Computed values

compound	space group	method	density of states within about 0.2 eV of the Fermi level [states/eV per atom]
ZrNi6Al	P4/mmm	WC	0.753